{"compound": "model Ru native oxide: disordered RuO2 overlayer on Ru(0001), 3.8 OH per nm²", "system": "reaction Hf(NMe2)4 → C8H23HfN4* + H* (by C-H scission; Hf(NMe2)4 = tetrakis(dimethylamido)hafnium) at a full inhibitor layer of acetic acid (bound by AcOH + OH* → C2H3O2* + H2O; 3.8 per nm²), A = 1.57 nm², P = 10 Pa", "method": "transition-state theory on optB88-vdW//r²SCAN+rVV10", "remark": "not checked against measurements; its electronic state is in doubt; one patch of a glass that a learned potential made; with estimated vibrations", "log10 of the first-order rate constant for reaction of the adsorbed species, in s⁻¹, at 250 °C": 0.6}
{"compound": "Si(OEt)4 adsorbed on bare rutile SnO2(110)", "system": "undissociated, 0.78 molecules/nm²", "method": "r²SCAN+rVV10", "remark": "at best metastable, as a reacted form is lower in r2SCAN+rVV10", "q_ads (Bader, net) [e]": 0.13, "adsorbate-induced shift of the vacuum level [eV]": -1.26}
{"compound": "decomposition of chemisorbed or physisorbed N(CH3)2 to surface-bound CH3NCH2 and H on Al/Sc-terminated Al3Sc(111)", "method": "rev-vdW-DF2", "transition-state C–H bond length for the bond being broken [Å]": 1.75, "ν‡ (magnitude of the imaginary frequency, fixed slab) [cm^-1]": 699, "transition-state net Bader charge of the adsorbate [e]": -1.38, "zero-point energy contribution to the forward activation barrier [eV]": -0.18}
{"compound": "LuRh3B2", "space_group": "P6/mmm, No. 191", "system": "relaxed using the r2SCAN functional", "method": "r²SCAN + SOC", "average Fermi velocity [×10⁵ m/s]": 6.21}
{"compound": "gas-phase reaction YMe3 + NH3 → YMe2(NH2) + CH4", "method": "PBE0-D3(BJ)", "remark": "not checked against measurements", "ΔH_rxn at 298 K [kJ/mol]": -120.9, "reaction entropy at 298 K and 1 bar [J/(mol K)]": -4}
{"compound": "monoclinic (P21/c) Hf0.75Zr0.25O2 with Ga on 6.25% of the cation sites and compensating vacancies on 1.56% of the O sites", "system": "stress-free, one quasi-random Hf23Zr7Ga2O63 cell", "method": "r²SCAN+rVV10", "remark": "not checked against measurements", "average high-frequency dielectric constant ε_∞": 4.59}
{"compound": "bare TiN(100)", "system": "bis(ethylcyclopentadienyl)ruthenium adsorbed on a full inhibitor layer of methanethiol (bound by MeSH → CH3S* + ½ H2; 6.2 per nm²), 1.78 nm² cell", "method": "r²SCAN+rVV10", "remark": "not checked against measurements", "ΔE_ads for the molecularly adsorbed state (negative = stable) [eV]": -0.77}
{"compound": "Y/V co-doped tetragonal ZrO2 (P42/nmc) with 9.38% Y and 9.38% V on the cation sites", "system": "cell and ions relaxed to zero stress, single Zr26Y3V3O64 SQS cell", "method": "r²SCAN+rVV10", "remark": "not checked against measurements", "short lattice constant of the pseudocubic cell [Å]": 5.096, "middle pseudocubic lattice parameter [Å]": 5.120, "longest pseudocubic lattice constant [Å]": 5.202}
{"compound": "one N atom replacing one O atom in amorphous In-Ga oxide (In:Ga atomic ratio 1:5)", "system": "site: O, original bonds: O–Ga 1.82 Å, O–Ga 1.85 Å, O–In 2.13 Å", "method": "HISS", "remark": "a learned potential made the glass; not checked against measurements, and a related check on crystals missed; one site in one model", "ΔE for filling V_O with ½N2 (q = 0 → -1, E_F = E_CBM, negative if favorable) [eV]": -1.29, "ΔE for filling V_O with ½N2 (q = +2 → -1, E_F = E_CBM, negative if favorable) [eV]": -3.89}
{"compound": "interstitially incorporated Bi in amorphous Ta2N", "system": "initially placed in the largest voids and relaxed, averaged over sites", "method": "r2SCAN", "remark": "this method missed its lab check; a learned potential made the glass; the glass settled further at some sites; single hops understate the barrier to diffusion", "minimum single-hop barrier [eV]": 2.70, "solution energy at the saddle point of the lowest-barrier hop, relative to bulk Bi [eV]": 3.79}
{"compound": "Si-H bond cleavage in SiH2(GeH3)-H (SiGe cluster model) by aqueous OH⁻", "system": "associative attack at 1 molar etchant, with 3 more water molecules included explicitly", "method": "ωB97M-V/SMD//B3LYP-D4", "remark": "this method missed its lab check", "reactant complex (RC) electronic energy relative to infinitely separated reactants [kJ/mol]": -20.1, "ΔE‡_el (separated reactants → TS1, Si-O bond formation) [kJ/mol]": -12.2, "electronic energy of INT1 (adduct) relative to the isolated reactants [kJ/mol]": -37.7, "electronic energy change from the isolated reactants to transition state 2 (Si-H bond dissociation) [kJ/mol]": 9.6, "electronic energy of IM2 (bond cleaved, new group attached to the centre) with respect to the isolated reactants [kJ/mol]": 0.8, "electronic energy change from the separated reactants to transition state 3 (hydrogen transfer) [kJ/mol]": 3.9}
{"compound": "aqueous substitution reaction between CH3COOH and Mo(O)2(OH)(OMo(O)2(OH)) yielding Mo(O)2(OH)(OC(O)(CH3)) and Mo(O)2(OH)2", "system": "pure water as a continuum only, non-dissociated solutes at 1 mol/L", "method": "r²SCAN-D4/SMD//B3LYP-D4", "remark": "checked against only a few measurements", "free-energy change ΔG from reactants to products at 25 °C [kJ/mol]": 30.5}